First-principles data

formula, system, theory, remark, result
GaN, "Cu_Ga, spin magnetic moments of 3 and 2 μB in charge states +1 and 0, respectively", hybrid DFT (HSE06), such energies were too low in their lab check, "vertical PL energy, conduction band electron captured by the defect at q = +1 2.55 eV; vertical photoionization energy for hole emission from charge state +1 0.66 eV"
non-crystalline In-Zn oxide of metal composition In:Zn = 1:1, "O atom (bonded to 3 In and 1 Zn; 3.27 Å from the defect) at an O vacancy (charge 0; the missing O was bonded to 1 In and 3 Zn; nearest metals In at 1.5 Å, Zn at 1.7 Å, Zn at 2.4 Å, Zn at 2.4 Å and In at 3.4 Å)", DFT (r2SCAN), such values missed their lab check; a learned potential made the glass, C_Q (e²qQ/h) of ¹⁷O 1.94 MHz; asymmetry parameter η of the electric field gradient tensor 0.72
a Si dangling bond (backed by two O and one Si) with B in place of the Si near the interface of SiO2 on Si(110), 1.4 Å into the amorphous SiO2 from interface 1, DFT (r2SCAN), one site in one model; shallow levels aren't counted, stable charge state throughout the Si band gap 0.00 e
oxidation of the Si-Si bond in the silicon cluster model SiF3-SiH3 by H2O2 in aqueous solution, "microsolvated by 3 additional H2O, c(etchant) = 1 mol/L, oxidation in multiple steps", DLPNO-CCSD(T)/CBS//B3LYP-D4 plus ωB97M-V/SMD solvation, "this method missed its lab check; in ωB97M-V/SMD it lies below a neighboring minimum, so is no barrier from that side", "G_rel of the 2nd TS (H transfer, 25 °C, reference: reactants at infinite separation) 43.0 kJ mol⁻¹"